Simulation summary

r2SCAN+rVV10 gives Li₂VF₆ [P3̄1m, No. 162] a calculated density of 3.40 g/cm³, an energy above the convex hull of competing phases of 7 meV atom⁻¹ and a cohesion energy of 4.73 eV/atom. PBE+U gives AgNiF3 [Pm-3m] a calculated density of 5.65 g/cm³. GGA-PBE predicts that Rb₃MnO₄ [I4̄2m, No. 121] has a calculated density of 3.59 g/cm³ and a cohesion energy of 3.99 eV/atom. r2SCAN+rVV10 gives RhSeI [P3m1, No. 156] a calculated density of 7.00 g/cm³, an energy above the convex hull of competing phases of 73 meV atom⁻¹ and a cohesion energy of 3.70 eV/atom.